amorphous Ga-Zn oxide (Ga:Zn = 2:1), Ga atom (bonded to 4 O at 1.82 to 1.92 Å) (the lower in coupling of 2 such), defect-free, quenched sample 7 by r²SCAN with semicore states (remark: such values missed their lab check; a learned potential made the glass) -> quadrupole coupling C_Q of ⁷¹Ga -16.7 MHz
amorphous In-Ga-O with In:Ga = 1:2, Ga atom (bonded to 5 O; 3.85 Å from the defect) at an O vacancy (charge +2; the missing O was bonded to 2 In and 1 Ga; nearest metals Ga at 2.1 Å, In at 2.2 Å, In at 2.4 Å, Ga at 2.9 Å and Ga at 3.4 Å) by HSE06 on r²SCAN geometries (remark: such values missed their lab check; a learned potential made the glass) -> quadrupole coupling C_Q of ⁷¹Ga -21.5 MHz
amorphous Ga-Zn-O with Ga:Zn = 5:1, Ga atom (bonded to 5 O; 3.98 Å from the defect) at interstitial H (charge +1; as a hydroxyl; nearest metals Ga at 2.4 Å, Zn at 2.5 Å, Ga at 3.0 Å, Ga at 3.1 Å and Ga at 3.2 Å) by r²SCAN (remark: such values missed their lab check; a learned potential made the glass) -> quadrupole coupling C_Q of ⁷¹Ga 11.9 MHz, field-gradient asymmetry η 0.57
amorphous In-Ga oxide (In:Ga = 1:5), Ga atom (bonded to 6 O; to 5 O without the defect; 3.88 Å from the defect) at interstitial H (charge -1; as H on metal; nearest metals Ga at 1.6 Å, In at 2.1 Å, Ga at 3.0 Å, Ga at 3.0 Å and Ga at 3.3 Å) by r²SCAN (remark: such values missed their lab check; a learned potential made the glass; usually not the lowest form at this charge; the sign means little, as η is near 1) -> quadrupole coupling C_Q of ⁷¹Ga -4.3 MHz, field-gradient asymmetry η 0.93
amorphous Ga2O3 (a-Ga2O3), Ga atom (bonded to 5 O; 2.44 Å from the defect) at an O vacancy holding two H (charge +2; as one H on metal and a hydroxyl; the missing O was bonded to 3 Ga; nearest metals Ga at 1.9 Å, Ga at 2.3 Å, Ga at 2.5 Å, Ga at 2.7 Å and Ga at 2.9 Å) by LAK on r²SCAN geometries (remark: such values missed their lab check; a learned potential made the glass) -> quadrupole coupling C_Q of ⁷¹Ga -5.5 MHz